Simulation summary

vanadium- and nitrogen-doped tetragonal ZrO2 (space group P42/nmc) with V on 6.25% of the cation sites and N on 3.12% of the anion sites, stress-free, Zr30V2O62N2 SQS supercell, one configuration
functional: HSE06 on r2SCAN+rVV10 geometries
remark: not checked against measurements
offset of the highest occupied level from that of the polar Pca2_1 phase, aligned at the anions: -0.03 eV
conduction band minimum relative to that of the polar Pca21 phase (aligned at the anions): 0.29 eV

tetragonal (P42/nmc) Hf0.75Zr0.25O2 with Ge on 6.25% of the cation sites, stress-free, one quasi-random Hf23Zr7Ge2O64 cell
functional: HSE06 on r2SCAN+rVV10 geometries
remark: not checked against measurements
offset of the highest occupied level from that of the polar Pca2_1 phase, aligned at the anions: -0.07 eV
conduction band minimum relative to that of the polar Pca21 phase (aligned at the anions): 0.32 eV

orthorhombic antipolar HfO2 (space group No. 61, Pbca) containing lanthanum on 6.25% and vanadium on 6.25% of its cation sites, stress-free, Hf28La2V2O64 SQS supercell, one configuration
functional: HSE06 on r2SCAN+rVV10 geometries
remark: not checked against measurements
offset of the highest occupied level from that of the polar Pca2_1 phase, aligned at the anions: 0.04 eV
conduction band minimum relative to that of the polar Pca21 phase (aligned at the anions): -0.28 eV